Calculated properties

| Crystal | Case | Method | Remark | ΔE(Ba, middle → segregated site), negative if favorable [eV per Ba] |
|---|---|---|---|---|
| free-standing (100) slab of polar orthorhombic (Pca21) ZrO2 with 6 cation layers | polarization axis c, 1×2 in-plane supercell, no surface passivation, 1 Zr replaced by Ba plus 1 O vacancy per 51 Å², substitution one cation layer below the outermost | one-shot HSE06 on r2SCAN+rVV10 orbitals and geometries | the same calculation in r2SCAN+rVV10 missed its lab check; includes a lasting rearrangement of the host | -0.873 |